DFT results

With HSE06 on r2SCAN geometries, we obtain for an O atom (bonded to 2 In and 2 Ga; 2.71 Å from the defect) at an O vacancy (charge 0; the missing O was bonded to 3 In and 1 Zn; nearest metals In at 1.5 Å, In at 2.0 Å, In at 2.4 Å, Zn at 2.5 Å and Zn at 3.1 Å) in amorphous InGaZnO4 (remark: such values missed their lab check; a learned potential made the glass) a quadrupole coupling C_Q of ¹⁷O of 2.19 MHz.